a-InGaZnO4 model prepared by cooling at 270 K/ps, O atom (bonded to 3 In and 1 Ga; 2.92 Å from the defect) at an O vacancy holding two H (charge 0; as two H on metals; the missing O was bonded to 2 In, 1 Ga and 1 Zn; nearest metals Ga at 1.8 Å, In at 2.2 Å, In at 2.3 Å, Zn at 2.3 Å and In at 3.6 Å) by LAK on r2SCAN geometries (remark: such values missed their lab check; a learned potential made the glass) -> C_Q (e²qQ/h) of ¹⁷O 1.75 MHz